{"compound": "β-Si₃N₄", "system": "Ge atom occupying a N lattice site (Ge(N)), charge 0, spin 1/2, on the N site with 3 Si at a mean 1.73 Å, about C3h symmetry, nucleus: Ge with 3 Si at 2.14 Å, part of the defect and with the most spin", "method": "HSE", "remark": "this charge is never the stable one", "quadrupole coupling eQVzz/h of ⁷³Ge [MHz]": -109, "field-gradient asymmetry η": 0.00, "net spin on the atom (in its Voronoi cell) [electrons]": 0.539, "net s spin on the atom (in its PAW sphere) [electrons]": 0.014, "net p spin on the atom (in its PAW sphere) [electrons]": 0.332, "net d spin on the atom (in its PAW sphere) [electrons]": -0.004}
{"compound": "quartz (SiO₂)", "space_group": "P3₂21, no. 154", "system": "Ge–vacancy complex (Ge(Si)–V(O)), charge -1, spin 1/2, about C1 symmetry, nucleus: Ge with 3 O at 1.84 to 1.87 Å and 1 Si at 2.62 Å, part of the defect and with the most spin", "method": "PBEsol on HSE06 geometries", "remark": "a lower, rearranged state exists", "quadrupole coupling eQVzz/h of ⁷³Ge [MHz]": 48.4, "net spin on the atom (in its Voronoi cell) [electrons]": 0.324}
{"compound": "HfZrO₄", "space_group": "Pc, no. 7", "system": "Ge atom occupying a Hf lattice site (Ge(Hf)), polar orthorhombic phase, Hf and Zr in alternate (001) planes, charge +1, spin 1/2, about C1 symmetry, nucleus: Ge with 6 O at 1.89 to 1.98 Å, part of the defect, 1.89 Å from the atom with the most spin", "method": "HSE", "quadrupole coupling eQVzz/h of ⁷³Ge [MHz]": -15.9, "field-gradient asymmetry η": 0.31, "net spin on the atom (in its Voronoi cell) [electrons]": -0.013, "net s spin on the atom (in its PAW sphere) [electrons]": -0.005, "net p spin on the atom (in its PAW sphere) [electrons]": -0.010, "net d spin on the atom (in its PAW sphere) [electrons]": -0.001}
{"compound": "rutile GeO₂", "system": "N atom occupying an O lattice site (N(O)), charge 0, spin 1/2, about C2v symmetry, nucleus: Ge with 5 O at 1.86 to 1.92 Å and 1 N at 1.91 Å, 1.91 Å from the atom with the most spin, mean of 2 alike", "method": "PBEsol on HSE06 geometries", "quadrupole coupling eQVzz/h of ⁷³Ge [MHz]": 32.6, "net spin on the atom (in its Voronoi cell) [electrons]": -0.005}